Crystal	Space group	System	Theory	Remark	Result	measured
scandium orthophosphate(100)	I-4	14.3-Å-thick slab	GGA-PBE	-	⟨dNN⟩ 1.606 Å; film thickness t from the outermost nuclear positions 13.86 Å; shortest interatomic distance 1.476 Å	-
Mg5Cd2Se7 (magnesium cadmium selenide)	Immm	-	LDA	doubtful: the gap is so narrow that the bands may be inverted	directional harmonic mean hole mass ⟨1/mh*⟩⁻¹ 0.842 mₑ	-
TiNbO4	-	(100) film, about 10 Å thick ({110} on the underlying tetragonal axes), with Se for the outermost O	RPBE	-	average DOS within approximately ±0.2 eV of the Fermi level 0.478 states/eV per atom; spin polarization near the Fermi level 21.33 %; largest local spin magnetic moment μ_spin 0.517 μ_B	-
CdHgSeTe	P3m1	-	HSEsol	-	calculated band gap Eg 0.23 eV	-
intermetallic CaCdZn(010)	Ima2	8.0-Å-thick slab	GGA-PBE	-	work function φ 2.94 eV	-
intermetallic TiWRuCu(110)	P4mm	8.8-Å-thick slab	AM05	-	average DOS within approximately ±0.2 eV of the Fermi level 0.859 states/eV per atom	-
PbZnO2	P4mm	sheet, 4 layers	r2SCAN+rVV10	-	energy of cleavage 0.50 J/m²	-
GeBiSbTe4	P21/m	sheet, 2 layers	rev-vdW-DF2	-	calculated minimum direct band gap 0.496 eV	bulk GeBiSbTe4 (trigonal, R-3m): band gap 0.2 eV